Calculated properties

In the lab, Mg3(PO4)2 (monoclinic, P21/c) shows a density of 2.74 g/cm³.
Q: What does r2SCAN give for orthorhombic trimagnesium phosphate [#64]?
A: The density is 3.41 g/cm^3, the decomposition energy ΔEd (compound minus competing phases) is 58 meV/atom and the cohesion energy is 5.46 eV atom⁻¹.

Task: estimate the r2SCAN result for trigonal BiY2O2 [#164].
Answer: density 7.13 g/cm^3, decomposition energy ΔEd (compound minus competing phases) 108 meV/atom, cohesion energy 6.08 eV atom⁻¹ and electronic density of states at the Fermi level N(EF) 0.25 per eV per atom

Task: estimate the r2SCAN result for rhombohedral Sn3GaPd2 [#160].
Answer: cell volume per atom 21 A^3/atom

Task: estimate the r2SCAN result for trigonal Pt2Re [#164].
Answer: cell volume per atom 15 A^3/atom

Q: What does HSE06 give for Be2GaPN4 [Pc]?
A: The computed E_gap is 6.5 eV.

Task: estimate the r2SCAN+rVV10 result for KSi [I41/acd].
Answer: magnetization M 0.0 μ_B/atom

Task: estimate the HSE06 result for SnGeS4 [Pban].
Answer: computed E_gap 2.1 eV

Task: estimate the G0W0 from r2SCAN result for trigonal GeSi11C12 [#157].
Answer: computed G₀W₀ quasiparticle band gap 3.51 eV

Task: estimate the the Bethe-Salpeter equation (on r2SCAN's bands) result for orthorhombic BiCs20As3S16F8 [#38].
Answer: Bethe-Salpeter binding energy Eb of the first singlet exciton 1.516 eV and ΔEST 305.6 meV

Q: What does HSE06 give for monoclinic Ga2BeO4 [#9]?
A: The computed E_gap is 4.9 eV.

Task: estimate the HSE06 result for Li2Hf3Te7 [R3].
Answer: computed smallest direct gap 1.01 eV

Q: What does r2SCAN give for rhombohedral Be3Ag2O4 [#166]?
A: The ΔHf is -1.8 eV atom⁻¹.